{"formula": "Si at the Σ5 [001] symmetric tilt grain boundary with (310) boundary plane in fcc Rh", "case": "on Rh sites, solute coverage 1.09 atoms/nm²", "xc": "r²SCAN", "minimum Si-Rh internuclear distance [Å]": 2.35, "Bader partial charge on the Si solute [e]": 0.90, "expansion normal to the boundary relative to the clean boundary [Å]": -0.04}